Mo-site Ti substitution at the coincidence interface joining tetragonal MoSi2(110) to Si-terminated 3C-SiC(111), substitutional on Mo (3.4 Å from the interface plane, one solute per 0.71 nm²), 4:9 commensurate cells, misorientation 0.1°, SiC strains -2% and -2.3% by r2SCAN (remark: not checked against measurements; an idealized interface, with no sites tried inside the SiC) -> E_seg relative to a substitutional site in bulk MoSi2 (negative if bound) -0.11 eV
tetragonal MoSi2(110)/β-Si3N4(0001) coincidence interface with P substituting for Si, substituting on the most open Si site, one solute atom per 0.53 nm², matched at 3:1 surface cells, rotated by 29.9°, Si3N4 strained by 3.1% and 2.8% by r2SCAN (remark: not checked against measurements; an idealized interface, with no sites tried inside the Si3N4) -> E_seg relative to a substitutional site in bulk MoSi2 (negative if bound) -0.70 eV